When ScNiAs2 (P4/nmm, no. 129) is calculated with r2SCAN meta-GGA, the electrons per atom (filled shells, As 4p) is 3.7 and the band centre from the Fermi level (filled shells, As 4p) is -3.98 eV.

We ran r2SCAN+rVV10 on Rb2MnSiS4 (Fddd) and found that its electrons per atom (filled shells, Rb 4p) is 6.0, its band centre from the valence band top (filled shells, Rb 4p) is -10.62 eV, its electrons per atom (filled shells, Mn 3d) is 5.3, its band centre from the valence band top (filled shells, Mn 3d) is -2.29 eV, its electrons per atom (filled shells, Si 3p) is 2.3 and its electrons per atom (filled shells, S 3p) is 4.9.

When Eu4PdPt3 (Pmm2, no. 25) is calculated with r2SCAN meta-GGA, the electrons per atom (filled shells, Pt 5d) is 9.1 and the band centre from the Fermi level (filled shells, Pt 5d) is -2.84 eV.

When Sc4Pt2Cu3 (P-3m1, no. 164) is calculated with r2SCAN meta-GGA, the electrons per atom (filled shells, Sc 3d) is 1.9, the band centre from the Fermi level (filled shells, Sc 3d) is -2.39 eV, the electrons per atom (filled shells, Pt 5d) is 9.0, the band centre from the Fermi level (filled shells, Pt 5d) is -4.04 eV, the electrons per atom (filled shells, Cu 3d) is 9.7 and the band centre from the Fermi level (filled shells, Cu 3d) is -3.03 eV.

When TlTi2F7 (Cmmm, no. 65) is calculated with r2SCAN+U, the electrons per atom (filled shells, Tl 6s) is 1.9, the band centre from the valence band top (filled shells, Tl 6s) is -3.76 eV, the electrons per atom (filled shells, Tl 6p) is 0.4, the band centre from the valence band top (filled shells, Tl 6p) is -5.92 eV, the electrons per atom (filled shells, Ti 3d) is 1.9 and the band centre from the valence band top (filled shells, Ti 3d) is -3.45 eV.

We ran r2SCAN meta-GGA on hafnium(III) nitride (HfN) (P6_3/mmc, no. 194) and found that its electrons per atom (filled shells, Hf 5d) is 2.4, its band centre from the Fermi level (filled shells, Hf 5d) is -4.26 eV, its electrons per atom (filled shells, N 2p) is 4.1 and its band centre from the Fermi level (filled shells, N 2p) is -5.29 eV.

When YAu6Ga (C2/m, no. 12) is calculated with r2SCAN meta-GGA, the electrons per atom (filled shells, Y 4d) is 2.2, the band centre from the Fermi level (filled shells, Y 4d) is -3.48 eV, the electrons per atom (filled shells, Au 5d) is 9.7, the band centre from the Fermi level (filled shells, Au 5d) is -4.74 eV, the electrons per atom (filled shells, Ga 4s) is 1.4 and the band centre from the Fermi level (filled shells, Ga 4s) is -6.59 eV.

We ran r2SCAN+rVV10 on C13H12CrO5 (P-1, no. 2) and found that its electrons per atom (filled shells, O 2p) is 4.5 and its band centre from the valence band top (filled shells, O 2p) is -5.41 eV.

We ran r2SCAN meta-GGA on TiHg2Cd (P4/mmm, no. 123) and found that its electrons per atom (filled shells, Ti 3d) is 3.2, its band centre from the Fermi level (filled shells, Ti 3d) is -1.08 eV, its electrons per atom (filled shells, Hg 5d) is 9.9, its band centre from the Fermi level (filled shells, Hg 5d) is -7.71 eV, its electrons per atom (filled shells, Cd 4d) is 10 and its band centre from the Fermi level (filled shells, Cd 4d) is -9.38 eV.

When RbMgAlF6 (Imma, no. 74) is calculated with r2SCAN meta-GGA, the electrons per atom (filled shells, Rb 4p) is 6.0, the band centre from the valence band top (filled shells, Rb 4p) is -7.18 eV, the electrons per atom (filled shells, Al 3p) is 0.5, the band centre from the valence band top (filled shells, Al 3p) is -3.51 eV, the electrons per atom (filled shells, F 2p) is 5.8 and the band centre from the valence band top (filled shells, F 2p) is -1.78 eV.

When C18H13NO2 (P-1, no. 2) is calculated with r2SCAN+rVV10, the electrons per atom (filled shells, N 2p) is 3.1 and the band centre from the valence band top (filled shells, N 2p) is -5.70 eV.

We ran r2SCAN+U on MnV2TeO7 (P-1, no. 2) and found that its electrons per atom (filled shells, Te 5p) is 1.9, its band centre from the valence band top (filled shells, Te 5p) is -5.58 eV, its electrons per atom (filled shells, O 2p) is 5.0 and its band centre from the valence band top (filled shells, O 2p) is -4.22 eV.